According to r²SCAN, LiScTi2O6 (R3) has an E_f of -3.30 eV atom⁻¹.